| Compound | Case | Theory | Remark | Mean anion shift relative to the cation sublattice [Å] | Path-averaged effective charge of an anion [e] |
|---|---|---|---|---|---|
| polar orthorhombic (Pca21) ZrO2 with Ti on 6.25% of the cation sites | (001) film at -1% biaxial strain, one quasi-random Zr30Ti2O64 cell, uniform polarization reversal with the polar and spacer layers swapping roles | r2SCAN+rVV10 | - | 0.587 | -2.01 |
| Y-substituted polar orthorhombic HfO2 with Y on 6.25% of cation sites and 1.56% of the O sites vacant to compensate it | σ = 0, Hf30Y2O63 SQS (one configuration), homogeneous P reversal through Pbcm, O anions traversing the metal planes | r2SCAN+rVV10 | - | 0.706 | -2.03 |
| polar orthorhombic (Pca21) HfO2 with Gd on 12.5% of the cation sites, Ti on 6.25% of the cation sites and compensating vacancies on 3.12% of the O sites | stress-free, one quasi-random Hf26Gd4Ti2O62 cell, uniform polarization reversal with the polar and spacer layers swapping roles | r2SCAN+rVV10 | the polar phase is strongly distorted | 0.442 | -1.95 |
| Ca-substituted wurtzite GaN, 6.25% on cation sites, with 2.08% of N sites vacant to compensate | σ = 0, Ga45Ca3N47 SQS (one configuration), homogeneous P reversal, wurtzite → h-BN-like → inverted wurtzite | r2SCAN+rVV10 | - | 1.252 | -2.99 |
| polar orthorhombic (Pca21) ZrO2 with Sc on 6.25% of the cation sites and compensating vacancies on 1.56% of the O sites | (111) film at +2% biaxial strain, one quasi-random Zr30Sc2O63 cell, uniform polarization reversal with the polar and spacer layers swapping roles | r2SCAN+rVV10 | - | 0.477 | -1.96 |
| polar orthorhombic Hf0.5Zr0.5O2 (space group Pca2_1) with 6.25% of the cations replaced by Y and 3.12% of the anions replaced by F | zero stress, single Hf15Zr15Y2O62F2 SQS cell, homogeneous polarization switching with polar and spacer layers interchanged | r2SCAN+rVV10 | - | 0.561 | -1.92 |
| polar o-phase (Pca21) Hf0.25Zr0.75O2 containing uncompensated O vacancies at a site concentration of 1.56% | zero stress, single Zr24Hf8O63 SQS cell, homogeneous polarization switching with polar and spacer layers interchanged | r2SCAN+rVV10 | - | 0.580 | -2.00 |
| polar orthorhombic (Pca21) HfO2 with Sr on 3.12% of the cation sites and compensating vacancies on 1.56% of the O sites | (001) film at -3% biaxial strain, one quasi-random Hf31SrO63 cell, uniform polarization reversal with oxygen crossing the cation planes, through Pbcm | r2SCAN+rVV10 | - | 0.665 | -1.95 |
| Pca2₁ Hf0.5Zr0.5O2 with 6.25% C on the cation sites | zero stress, one Hf15Zr15C2O64 SQS supercell, coherent switching path through the t-phase | r2SCAN+rVV10 | the tetragonal structure is distorted | 0.531 | -1.98 |
| polar orthorhombic (Pca21) HfO2 with Gd on 3.12% of the cation sites, Sc on 3.12% of the cation sites and compensating vacancies on 1.56% of the O sites | stress-free, one quasi-random Hf30GdScO63 cell, uniform polarization reversal through the tetragonal structure | r2SCAN+rVV10 | - | 0.545 | -1.94 |
| polar orthorhombic (Pca21) Hf0.5Zr0.5O2 | (111) epitaxial film, biaxial strain of -3%, alloy modelled by one Hf16Zr16O64 SQS, spatially uniform switching by oxygen transit through the metal planes, via Pbcm | r2SCAN+rVV10 | - | 0.641 | -2.03 |
| Lu-substituted polar orthorhombic ZrO2 with Lu on 12.5% of cation sites and 3.12% of the O sites vacant to compensate it | zero stress, one Zr28Lu4O62 SQS supercell, coherent switching path through the t-phase | r2SCAN+rVV10 | - | 0.409 | -2.00 |
| Mg-substituted polar orthorhombic Hf0.5Zr0.5O2 with Mg on 3.12% of cation sites and 1.56% of the O sites vacant to compensate it | 0% biaxially strained (001) film, disorder represented by a single Zr16Hf15MgO63 SQS, concerted polarization flip, polar and spacer layers exchanging roles | r2SCAN+rVV10 | - | 0.547 | -1.96 |
| polar orthorhombic (Pca21) ZrO2 with Sr on 3.12% of the cation sites and compensating vacancies on 1.56% of the O sites | (001) film at +2% biaxial strain, one quasi-random Zr31SrO63 cell, uniform polarization reversal through the tetragonal structure | r2SCAN+rVV10 | the tetragonal structure is no minimum here, so the path may pass by others | 0.480 | -1.89 |
| Al-substituted polar orthorhombic Hf0.5Zr0.5O2 with Al on 6.25% of cation sites and 1.56% of the O sites vacant to compensate it | -1% biaxially strained (111) film, disorder represented by a single Hf15Zr15Al2O63 SQS, concerted polarization flip, polar and spacer layers exchanging roles | r2SCAN+rVV10 | - | 0.447 | -1.96 |
| Ba-substituted polar orthorhombic ZrO2 with Ba on 3.12% of cation sites and 1.56% of the O sites vacant to compensate it | (111) epitaxial film, biaxial strain of +2%, alloy modelled by one Zr31BaO63 SQS, spatially uniform switching by oxygen transit through the metal planes, via Pbcm | r2SCAN+rVV10 | - | 0.740 | -2.03 |
| Pca2₁ HfO2 with 6.25% Sn on the cation sites | zero stress, one Hf30Sn2O64 SQS supercell, coherent switching path through the t-phase | r2SCAN+rVV10 | - | 0.563 | -1.94 |
| Pca2₁ HfO2 with Ce on 6.25% of cation sites, the dopants filling neighbouring cation planes one after another along b | zero stress, Hf30Ce2O64 supercell, homogeneous switching via Pbcm with O atoms crossing the cation planes | r2SCAN+rVV10 | - | 0.704 | -2.05 |
| Be-substituted polar orthorhombic ZrO2 with Be on 6.25% of cation sites and 3.12% of the O sites vacant to compensate it | σ = 0, Zr30Be2O62 SQS (one configuration), homogeneous P reversal through Pbcm, O anions traversing the metal planes | r2SCAN+rVV10 | - | 0.777 | -1.92 |
| Pca2₁ Hf0.5Zr0.5O2 with 9.38% Ti on the cation sites | zero stress, one Zr15Hf14Ti3O64 SQS supercell, coherent switching path through the t-phase | r2SCAN+rVV10 | - | 0.548 | -1.95 |
| Mg-substituted polar orthorhombic HfO2 with Mg on 3.12% of cation sites and 1.56% of the O sites vacant to compensate it | +1% biaxially strained (111) film, disorder represented by a single Hf31MgO63 SQS, concerted polarization flip, polar and spacer layers exchanging roles | r2SCAN+rVV10 | - | 0.533 | -1.94 |
| polar orthorhombic (Pca21) ZrO2 with Ce on 9.38% of the cation sites | stress-free, one quasi-random Zr29Ce3O64 cell, uniform polarization reversal with the polar and spacer layers swapping roles | r2SCAN+rVV10 | - | 0.540 | -1.96 |
| polar orthorhombic (Pca21) Hf0.5Zr0.5O2 with Mg on 3.12% of the cation sites and compensating vacancies on 1.56% of the O sites | stress-free, one quasi-random Zr16Hf15MgO63 cell, uniform polarization reversal with the polar and spacer layers swapping roles | r2SCAN+rVV10 | - | 0.548 | -1.96 |
| wurtzite GaN with Li on 8.33% of the cation sites and Nb on 8.33% of the cation sites | stress-free, one quasi-random Ga40Li4Nb4N48 cell, uniform polarization reversal through the layered hexagonal structure | r2SCAN+rVV10 | - | 1.189 | -3.00 |